formula  symmetry  functional  result
IrZr3  No. 121  r2SCAN  ρ × λ (worst axis) 26.0 ×10⁻¹⁶ Ω m²; transport spin polarization -3 %
PtMg2Ge  No. 11  r2SCAN  ρ × λ (worst axis) 18.1 ×10⁻¹⁶ Ω m²
ScMgPt5Si2  P4/mmm  r2SCAN  ρ × λ (worst axis) 23.3 ×10⁻¹⁶ Ω m²
HfNi2As  P63/mmc  r2SCAN  ρ × λ (worst axis) 19.1 ×10⁻¹⁶ Ω m²
CuSeF  No. 10  r2SCAN  ρ × λ (worst axis) 37.2 ×10⁻¹⁶ Ω m²
La3PdIn11  P4/mmm  r2SCAN  ρ × λ (worst axis) 31.6 ×10⁻¹⁶ Ω m²
AlPt5Ge  No. 123  r2SCAN  ρ × λ (worst axis) 17.0 ×10⁻¹⁶ Ω m²
Sn4In3Ag2  No. 12  r2SCAN  ρ × λ (worst axis) 14.9 ×10⁻¹⁶ Ω m²
ordered Sr0.5Ca0.5Pt5  No. 47  r2SCAN  ρ × λ (worst axis) 15.9 ×10⁻¹⁶ Ω m²
Li2PtP2  P4/mbm  r2SCAN  ρ × λ (worst axis) 35.8 ×10⁻¹⁶ Ω m²
HgAu2Rb8O  No. 2  r2SCAN  ρ × λ (worst axis) 124 ×10⁻¹⁶ Ω m²
LaNiScS3  P21/m  r2SCAN  ρ × λ (worst axis) 613 ×10⁻¹⁶ Ω m²
NiMgSi2  No. 11  r2SCAN  ρ × λ (worst axis) 38.4 ×10⁻¹⁶ Ω m²
MoBa2N3  No. 64  r2SCAN  ρ × λ (worst axis) 103 ×10⁻¹⁶ Ω m²
Ga5PtNp  No. 123  r2SCAN  ρ × λ (worst axis) 31.7 ×10⁻¹⁶ Ω m²
La2Ge3Si  Pmm2  r2SCAN  ρ × λ (worst axis) 25.1 ×10⁻¹⁶ Ω m²
Hf5FeZn4  P4/mmm  r2SCAN  ρ × λ (worst axis) 53.8 ×10⁻¹⁶ Ω m²; transport spin polarization 16 %
In9Ni4Pr11  No. 65  r2SCAN  ρ × λ (worst axis) 63.8 ×10⁻¹⁶ Ω m²
Sc4MnPt5  P4/mmm  r2SCAN  ρ × λ (worst axis) 11.5 ×10⁻¹⁶ Ω m²; transport spin polarization -12 %
Al4Au2Ca3  No. 12  r2SCAN  ρ × λ (worst axis) 30.1 ×10⁻¹⁶ Ω m²
TiAl2  I41/amd  r2SCAN  ρ × λ (worst axis) 35.4 ×10⁻¹⁶ Ω m²
Al2Co3Sc  No. 164  r2SCAN  ρ × λ (worst axis) 25.5 ×10⁻¹⁶ Ω m²
Pd4ZrSb  No. 65  r2SCAN  ρ × λ (worst axis) 20.0 ×10⁻¹⁶ Ω m²
PbZnCa  No. 186  r2SCAN  ρ × λ (worst axis) 186 ×10⁻¹⁶ Ω m²